Calculated properties

## Au<sub>6</sub>Sn<sub>2</sub>Bi<sub>3</sub>Sb [Amm2], +1.6% uniaxial strain along [001], other dimensions held
HSE12 results
DOS within ~0.4 eV of E<sub>F</sub>: 0.344 states/eV per atom

## Ca6Cr2O [Fm-3m]
PET-OMat-S (machine-learned potential) results
remark: not the ground state
Voigt–Reuss–Hill shear modulus: 13.78 GPa
polycrystalline Young's modulus (Hill): 35.59 GPa
elastic stiffness c11: 37.30 GPa
elastic stiffness c12: 24.06 GPa
elastic stiffness c44: 22.39 GPa
Poisson's ratio (Hill): 0.292

## Ba<sub>2</sub>SrSn<sub>2</sub>O<sub>7</sub> [I4/mmm], at 5 GPa
MS-PBEl results
calculated minimum direct band gap: 3.317 eV

## C<sub>12</sub>H<sub>12</sub>N<sub>2</sub>Te<sub>2</sub> [P-1], at 3 GPa
HSE06+D3 results
calculated minimum direct band gap: 1.977 eV
harmonic mean of the directional hole effective masses: 0.920 m₀

## ZrTiNbSb [I4/mmm]
PBEsol+SOC results
DOS within ~0.2 eV of E<sub>F</sub>: 0.721 states/eV per atom

## Co3NiAl4 [P3m1]
HSE12 results
magnetic moment: 0.66 Bohr magnetons per atom

## VSn<sub>2</sub>S<sub>6</sub> [C2/m]
LDA (VWN) results
magnetic moment: 0.10 Bohr magnetons per atom

## CoNiSi<sub>2</sub> [Pmc2<sub>1</sub>], -1% biaxial strain in the (001) plane
r2SCAN meta-GGA results
atomic volume: 11.5 Å3/atom